Simulation summary

a single Cl atom adsorbed on a suspended 2H-WSe<sub>2</sub> monolayer was studied in rev-vdW-DF2 (remark: its spin or shape changed in this method; not checked against measurements), where its neutral-state formation energy with gaseous Cl<sub>2</sub> as the reference phase equals 0.27 eV. Within DFT-HSE06, the W_S defect in freestanding single-layer 2H-WS<sub>2</sub> at +4% biaxial strain (remark: not checked against measurements) is found to have a formation energy of the neutral defect with respect to body-centered cubic tungsten and α-sulfur of 6.68 eV, a zero-charge formation energy in W-rich growth conditions of 5.39 eV and a zero-charge formation energy in S-rich growth conditions of 9.27 eV. Within r2SCAN+rVV10, an adjacent V_Mo–H_ad pair in a free-standing 2H-MoTe<sub>2</sub> monolayer (remark: the same atoms are lower as another defect; not checked against measurements) is found to have a formation energy when neutral (from H2 gas and bcc Mo) of 3.93 eV. Ir_Pt point defect in suspended monolayer 1T-PtS<sub>2</sub> was studied in rev-vdW-DF2 (remark: a lower bound, as the guest's own compounds aren't counted; not checked against measurements), where its formation energy at q = 0 under platinum-rich conditions with face-centered cubic iridium as the Ir source equals 0.71 eV and its formation energy at q = 0 under sulfur-rich conditions with face-centered cubic iridium as the Ir source equals -0.28 eV. Within r2SCAN+rVV10, C-substituted h-BN monolayer with an adjacent V_N, C on the B sublattice, free-standing (remark: a lower bound, as the guest's own compounds aren't counted; not checked against measurements) is found to have an E<sub>f</sub> (q = 0), B-rich, μ_C from graphite of 7.70 eV and an E<sub>f</sub> (q = 0), N-rich, μ_C from graphite of 7.70 eV. Within DFT-HSE06, As_S point defect in suspended monolayer GaS (remark: not checked against measurements) is found to have a neutral formation energy referenced to solid As and α-S of 2.16 eV. Within DFT-HSE06, O_S point defect in suspended monolayer 1T-SnS<sub>2</sub> (remark: a lower bound, as the guest's own compounds aren't counted; not checked against measurements) is found to have a formation energy of the neutral defect under Sn-rich conditions, with μ_O referenced to O<sub>2</sub> gas of -1.93 eV and a formation energy of the neutral defect under S-rich conditions, with μ_O referenced to O<sub>2</sub> gas of -1.25 eV. titanium substituting for molybdenum next to one hydrogen adatom in free-standing monolayer 2H-MoS<sub>2</sub> was studied in rev-vdW-DF2 (remark: the same atoms are lower as another defect; a lower bound, as the guest's own compounds aren't counted; not checked against measurements), where its Mo-rich formation energy of the neutral defect, with Ti and H chemical potentials set by hcp Ti and gaseous H<sub>2</sub> equals 0.12 eV and its S-rich formation energy of the neutral defect, with Ti and H chemical potentials set by hcp Ti and gaseous H<sub>2</sub> equals -2.56 eV. bismuth atom replacing selenium in a free-standing 2H-MoSe<sub>2</sub> monolayer was studied in DFT-HSE06 (remark: not checked against measurements), where its formation energy in the 0 charge state from solid Bi and solid Se equals 2.33 eV. Within DFT-HSE06, Al_In point defect in suspended monolayer InSe (remark: not checked against measurements) is found to have a formation energy when neutral (from fcc Al and solid In) of -0.44 eV. Cr_Pt point defect in suspended monolayer 1T-PtSe<sub>2</sub> was studied in r2SCAN+rVV10 (remark: not checked against measurements), where its formation energy when neutral (from bcc Cr and fcc Pt) equals -0.16 eV. P_Se point defect in suspended monolayer 1T-HfSe<sub>2</sub> was studied in DFT-HSE06 (remark: depends on the cell's size; not checked against measurements), where its formation energy when neutral (from black P and solid Se) equals 2.45 eV.